| compound | symmetry | case | method | remark | result |
|---|---|---|---|---|---|
| LaO2(010) | Immm, No. 71 | 13.2 Å film | HSE06 hybrid DFT | - | electron affinity 1.02 eV |
| Ga3BaSi | I4mm, No. 107 | neutral Si-on-Ga antisite defect (4-fold site), 45-atom cell | r2SCAN meta-GGA | - | mean outward shift of the defect site's first shell of neighbours -0.053 Å; largest shift of a host atom 0.061 Å |
| AgSr2Ge2 | C2/m, No. 12 | neutral Ag vacancy, 30-atom cell, from the pure elements | GGA-PBEsol | - | formation energy 1.02 eV |
| WNb3Si2C6 | P3m1, No. 156 | Mo on the Nb site (site 1 of 3), 1 in 9 | r2SCAN meta-GGA | doubtful: the average over energy may be far from the value at the Fermi level itself, and can even change the other way | density of states within about 0.4 eV of the Fermi level 0.425 states/eV per atom |
| Sn2Ga2Y3 | C2/m, No. 12 | - | r2SCAN meta-GGA | - | elastic Debye temperature 288.8 K |
| Hf2InN | R3m | neutral Hf vacancy (site 2 of 2), 28-atom cell, from the pure elements | PET-OMat-S (machine-learned potential) | - | formation energy 2.47 eV |
| Hf4InC2Sb | P-6m2 | - | PET-OMat-S (machine-learned potential) | - | volume 17.6 Å³ per atom |
| MgNiO2 | P-6m2 | - | GGA-PBEsol | - | net magnetic moment 0.11 μB per atom |
| fergusonite lanthanum orthoniobate | C2/c, No. 15 | Ru on the Nb site, 1 in 4 | SOGGA11 | - | net spin moment of the cell 0.999 μB; largest spin moment on one atom 0.605 μB |
| NbTaN2(10-10) | P-62m, No. 189 | 10.3 Å film | r2SCAN meta-GGA | - | mean distance to the nearest neighbour 2.161 Å; distance between the film's outermost nuclei 8.720 Å; shortest distance between two atoms 2.035 Å |
| VCsCl6 | F-43m, No. 216 | Se on the Cl site, 1 in 24 | r2SCAN meta-GGA | - | net spin moment of the cell 1 μB; largest spin moment on one atom 0.554 μB |
| Ca9In4 | I4/m | (101) surface, 14.7 Å film | MS-B86bl | doubtful: it includes the strain energy of another functional's geometry | surface energy 0.59 J/m² |
| Rb5Co2O4 | P-1 | Fe substituting for Co (3-fold site), 1 in 8 | GGA-PBEsol | - | substitution energy -0.28 eV |
| Cs2GeBr6(110) | Fm-3m, No. 225 | 7.5 Å film | HSE06 hybrid DFT | - | electron affinity 4.66 eV |
| Zn2CdMg2Se5 | R3m, No. 160 | - | SevenNet-0 (machine-learned potential) | - | shear modulus (Hill average) 16.03 GPa; Young's modulus (Hill average) 43.32 GPa; elastic constant C11 74.26 GPa; elastic constant C12 36.77 GPa; elastic constant C13 31.53 GPa; elastic constant C33 87.95 GPa |
| HfSeH2 | R-3m, No. 166 | 2D slab, 2 layers | HSE12s+SOC | - | theoretical band gap 1.44 eV |
| Ni3PdSr2Ge4 | C222, No. 21 | Ga on the Ge site (site 1 of 3), 1 in 12 | GGA-PBEsol | - | substitution energy 0.14 eV |
| InPt4(100) | I4/m, No. 87 | 6.3 Å film | HSE06 hybrid DFT | doubtful | density of states within about 0.2 eV of the Fermi level 0.616 states/eV per atom |
| Ni2Ir7Y3 | C2/m, No. 12 | neutral Y vacancy (20-fold site), 36-atom cell | GGA-PBEsol | - | density of states within about 0.4 eV of the Fermi level 0.902 states/eV per atom |
| Ga4Se3S | C2/m | neutral Se vacancy (site 2 of 3), 32-atom cell | r2SCAN+rVV10 | - | theoretical widest gap near the Fermi level 0.579 eV; theoretical gap between filled and empty levels 0.579 eV |
| GaPt6Y | P4/mmm, No. 123 | Li on the Ga site, 1 in 4 | r2SCAN meta-GGA | - | substitution energy 0.27 eV |
| InLa4Cl5 | C2/m, No. 12 | neutral La vacancy (next to 5 Cl and 1 In), 30-atom cell | TM | - | density of states within about 0.4 eV of the Fermi level 0.519 states/eV per atom |
| K2NaLiAg4I8 | P222 | - | r2SCAN+rVV10 | - | mean electron effective mass 0.46 electron masses |
| triclinic niobium trisulphide | - | vanadium on the Nb site (site 1 of 2), 1 in 8 | DFT-LDA | doubtful: it includes the strain energy of another functional's geometry | substitution energy 0.74 eV |